Calculated properties

monoclinic MgCu3S2Te2 in C2, monoclinic / SevenNet-0 (machine-learned potential) (remark: doubtful: the cell and its end members may not have kept one structure) / excess enthalpy over a mechanical mixture of I-42d Cu2STe and I-42d Mg2STe: 8.114 meV/atom